DFT results

Task: estimate the DFT-r2SCAN result for SrPdNiZn [R3m].
Answer: computed bandgap 0.0 eV

Q: What does DFT-PBEsol give for a neutral Ti vacancy (site 4 of 4) in HfTi9Ge6 [P312] (32-atom cell)?
A: The density of states within about 0.4 eV of the Fermi energy is 0.767 states/eV per atom.

Q: What does DFT-PBEsol give for the (001) surface of RbBeI3 [C2/m] (6.0 Å film)?
A: The electron affinity is 1.7 eV.

Task: estimate the HSE06+D3(BJ) result for HfTaNb₂S₈ [C2/m].
Answer: density of states within about 0.4 eV of the Fermi energy 0.276 states/eV per atom

Task: estimate the GAM result for a neutral Co-on-Pu antisite in PuCo2Si2 [Fmmm] (30-atom cell, from the pure elements) (remark: doubtful: it includes the strain energy of another functional's geometry).
Answer: formation energy E_f 3.4 eV

Q: What does HSE06+D3(BJ) give for BaBi₂O₄ [C2/m]?
A: The computed bandgap is 3.8 eV.

Task: estimate the r²SCAN+SOC result for Sn substituting for Sb (Sn_Sb) in Sr₂Rh₅Sb₄ [Fmmm] (1/12 substitution) (remark: doubtful: it includes the strain energy of another functional's geometry).
Answer: substitution energy 0.0 eV

Task: estimate the DFT-HSE06 result for Sr8PtBi5 [I-4].
Answer: density of states within about 0.4 eV of the Fermi energy 0.475 states/eV per atom

Task: estimate the PET-OMAD-S+D3(BJ) (machine-learned potential) result for the (100) face of Al₃As₂Sb [Pmn2₁] (film thickness 12.4 Å).
Answer: surface formation energy 0.9 J/m2

Task: estimate the DFT-r2SCAN result for the (101̄0) face of Ti₃Ir₂Zn₃ [P6̄2m] (film thickness 12.0 Å).
Answer: surface formation energy 2.3 J/m2

Q: What does r²SCAN+D4 give for AgAlTe2 [I-42d] (remark: doubtful: it includes the strain energy of another functional's geometry)?
A: The ΔE_f is -0.4 eV per atom.

Q: What does HISS give for a neutral Pb self-interstitial (Pbᵢ) in Pb₃Sn₂S₄Se [Imm2] (30 atoms per supercell)?
A: The computed largest spacing between adjacent energy levels near the Fermi level is 0.356 eV and the computed gap between the highest occupied and lowest unoccupied levels is 0.356 eV.

Task: estimate the DFT-PBEsol result for In3GaAl3N7 [Cm] (remark: doubtful).
Answer: directionally averaged hole effective mass (harmonic mean) 0.846 m0

Q: What does DFT-PBEsol give for a neutral Rh monovacancy (V_Rh) (site 2 of 4) in kingstonite (Rh₃S₄) [C2/m] (42 atoms per supercell)?
A: The density of states within about 0.4 eV of the Fermi energy is 0.380 states/eV per atom.

Task: estimate the optB88-vdW result for a neutral Sn self-interstitial (Snᵢ) in Sn₃Ge₂Se₁₀ [P1̄] (supercell size: 30 atoms, reference: pure elements) (remark: doubtful: it includes the strain energy of another functional's geometry).
Answer: formation energy E_f 0.0 eV

Q: What does MACE-MPA-0 (machine-learned potential) give for BaSrSn₂O₄ [Pmm2]?
A: The highest Γ-point phonon frequency of the simulation cell is 633.4 cm-1 and the ΔE_mix vs. Pmmn SrSnO₂ and Pmmn BaSnO₂ is 17.45 meV per atom.

Task: estimate the MS1 result for LaFeCN [P4/nmm] (remark: doubtful: it includes the strain energy of another functional's geometry).
Answer: ΔE_f -0.5 eV per atom

Q: What does PBEsol+SOC give for the (101) face of MnFeAl₄ [P4/mmm] (film thickness 5.6 Å) (remark: doubtful)?
A: The density of states within about 0.2 eV of the Fermi energy is 0.794 states/eV per atom, the largest local spin magnetic moment μ_spin is 2.690 μB and the magnitude of the largest atomic orbital magnetic moment is 0.050 μB.

Task: estimate the DFT-HSE06 result for Hf₂CSn [R3m].
Answer: density of states within about 0.4 eV of the Fermi energy 0.270 states/eV per atom

Q: What does r²SCAN+SOC give for a neutral Ti vacancy (site 3 of 3) in HfTi3C2Si2 [Pm] (32-atom cell, from the pure elements) (remark: doubtful: it includes the strain energy of another functional's geometry)?
A: The formation energy E_f is 4.3 eV.

Task: estimate the rMS-RPBEl result for the (100) face of LaNiCuAl₂ [P4/nmm] (film thickness 4.2 Å).
Answer: E_vac − E_F 2.7 eV

Q: What does MS-PBEl give for a neutral Te monovacancy (V_Te) in Sc₄C₂SbTe [P6̄m2] (supercell size: 32 atoms, reference: pure elements) (remark: doubtful: it includes the strain energy of another functional's geometry)?
A: The formation energy E_f is 2.1 eV.

Q: What does DFT-PBEsol give for Ni substituting for Pt in RhPtAg [P4/nmm] (12.5% Ni)?
A: The density of states within about 0.4 eV of the Fermi energy is 0.972 states/eV per atom.

Q: What does DFT-r2SCAN give for the (100) face of HgZn₄STe₄ [Imm2] (film thickness 4.3 Å)?
A: The surface formation energy is 0.2 J/m2.

Q: What does DFT (LDA) give for ScNbCo₄ [F4̄3m]?
A: The density of states within about 0.4 eV of the Fermi energy is 1.298 states/eV per atom.

Q: What does r²SCAN+SOC give for the (010) face of MoBiO₄ [Pnc2] (film thickness 5.4 Å)?
A: The E_vac − E_F is 4.4 eV.

Q: What does r²SCAN+SOC give for a neutral Pt monovacancy (V_Pt) (site 3 of 3) in Sr₂Pt₄AlSi₃ [P4̄m2] (supercell size: 30 atoms, reference: pure elements) (remark: doubtful: it includes the strain energy of another functional's geometry)?
A: The formation energy E_f is 2.9 eV.

Q: What does DFT-r2SCAN give for the (010) face of Ca₃Zn₂Ge₄ [C2/m] (film thickness 8.4 Å)?
A: The E_vac − E_F is 3.4 eV.

Q: What does DFT-r2SCAN give for NaAg₅As₂S₈ [Pm]?
A: The conduction-band effective mass is 0.21 m0.

Task: estimate the HISS result for the (100) face of Li₂EuGeS₄ [I4̄2m] (film thickness 9.7 Å) (remark: doubtful: it includes the strain energy of another functional's geometry).
Answer: surface formation energy 0.5 J/m2

Task: estimate the r²SCAN+rVV10 result for a neutral Ge monovacancy (V_Ge) in Mo₂Ru₃Si₃Ge₂ [P2/m] (supercell size: 30 atoms, reference: pure elements) (remark: doubtful: it includes the strain energy of another functional's geometry).
Answer: formation energy E_f 0.8 eV

Q: What does DFT-r2SCAN give for the (100) face of YCu₄As₂ [P4₂/mnm] (film thickness 7.3 Å)?
A: The E_vac − E_F is 4.6 eV.